DFT results

Ag3SbSe2S2 [C2], interstitial Cu by r2SCAN+rVV10, against HSE06's band edges → defect's donor level, below the conduction-band bottom 0.05 eV, defect's acceptor level, above the valence-band top 1.03 eV, defect's deepest level, from the nearer band edge 0.05 eV
tetragonal BaMoO4, interstitial Li atom (Li_i) by r2SCAN, against HSE06's band edges → defect's donor level, below the conduction-band bottom 1.63 eV, defect's deepest level, from the nearer band edge 1.63 eV
Ga3SiCN3 [No. 6], vanadium-for-Ga substitution by r2SCAN, against HSE06's band edges → defect's donor level, below the conduction-band bottom 2.09 eV, defect's deepest level, from the nearer band edge 1.75 eV
ordered Mg0.2Hg0.8S [No. 119], interstitial Zn atom (Zn_i) by a hydrogen-like model (on r2SCAN+rVV10's band mass) (remark: a hydrogen-like estimate) → defect's donor level, below the conduction-band bottom 0.01 eV, defect's deepest level, from the nearer band edge 0.02 eV